NbO on 6H-SiC(0001)
functional: r2SCAN
interfacial energy per unit area (γ_int): -0.69 J m⁻²

Ca₃Au on InAlAs₂(110)
functional: r²SCAN with HSE06 band edges
remark: this method failed its lab check
n-type barrier height: 0.27 eV
p-type barrier height: 1.09 eV

trigonal Ta₂C(0001)/rhombohedral InSe(0001) stack
functional: r²SCAN+rVV10
remark: this method failed a lab check: work of separation
work of separation W_sep: 1.91 J m⁻²

a-SiO₂–Hf₃Re interface
functional: r2SCAN
remark: a learned potential made the glass
gate electrode EWF: 3.596 eV
Φm,vac (separated metal slab): 3.348 eV
unrelaxed W_sep: 2.906 J m⁻²

tetragonal KN₃(100)/orthorhombic SnS(100) stack
functional: r²SCAN+rVV10
work of separation W_sep: 0.24 J m⁻²
minimum atom–atom distance between film and substrate: 2.97 Å
interface dipole Δ: -0.22 eV

orthorhombic perovskite BaTiO₃(100)/tetragonal SrO₂(001) stack
functional: r²SCAN+rVV10
work of separation W_sep: 0.69 J m⁻²

F-43m ZnTe(110) on P-4m2 InGaAs2(100) [zincblende (110)]
functional: r²SCAN+rVV10
ideal work of separation: 1.18 J m⁻²
d_min across the interface: 2.40 Å
interface dipole Δ: -0.11 eV

R-3m RbDyS2(10-14) on I-42d SiO2(100)
functional: r²SCAN+rVV10 with HSE06 band edges
remark: 4f levels left out
valence band offset of RbDyS₂ with respect to SiO₂: 2.62 eV
conduction band offset of RbDyS₂ with respect to SiO₂: -2.07 eV

C2/m Ni3Sn4(001) on C2/c Li3TaO4(001)
functional: r²SCAN+rVV10 with HSE06 band edges
remark: this method failed a lab check: a barrier's change between two metals on one substrate
n-type barrier height: 1.98 eV
p-type barrier height: 4.17 eV

P213 RuSi(100) on C2/m CuNbO3(110)
functional: r²SCAN+rVV10 with HSE06 band edges
valence band offset of RuSi with respect to CuNbO₃: 1.39 eV
conduction band offset of RuSi with respect to CuNbO₃: -0.15 eV

cubic YbHg(100)/orthorhombic SiSe₂(010) Schottky contact
functional: r²SCAN+rVV10 with HSE06 band edges
remark: this method failed a lab check: a barrier's change between two metals on one substrate
n-type barrier height: 0.83 eV
p-type barrier height: 1.83 eV

Zr5Si3 on GaSb(110)
functional: r2SCAN
interfacial energy per unit area (γ_int): 0.88 J m⁻²